{"formula": "wurtzite-derived beryllium silicon nitride", "case": "-0.5% isotropic strain within the (010) plane", "xc": "DFT (LDA)", "theoretical Eg^dir [eV]": 5.152}
{"formula": "Mg4PdHg2", "sg": "R-3m", "xc": "DFT-PBEsol", "theoretical E_gap [eV]": 0.00}